DFT results

MnSbTe3Tl [P21/m] | r²SCAN+rVV10 | abs(m_spin) on Mn (SOC): 4.26 μB
CuNi2Pt8 [C2/m] | r2SCAN | abs(m_spin) on Ni (SOC): 1.04 μB | abs(m_spin) on Pt (SOC): 0.20 μB | total ms (with SOC): 3.51 μB per formula unit
FrAm2Ta3O10 [P4/mmm] | r2SCAN | abs(m_spin) on Am (SOC): 6.00 μB
Y2Fe2Ir3B4 [Fmmm] | r2SCAN | abs(m_spin) on Fe (SOC): 2.29 μB
NiPtCu [Imm2] | r2SCAN | abs(m_spin) on Ni (SOC): 0.91 μB | abs(m_spin) on Pt (SOC): 0.23 μB | total ms (with SOC): 1.10 μB per formula unit
Ba3Cu2O10PtY2 [C2/m] | r2SCAN | abs(m_spin) on Cu (SOC): 0.62 μB
MnAu8Zn2 [C2/m] | r2SCAN | abs(m_spin) on Mn (SOC): 4.30 μB | total ms (with SOC): 4.47 μB per formula unit
Hf3Ru2Ti [P4/mmm] | r2SCAN | abs(m_spin) on Ti (SOC): 1.15 μB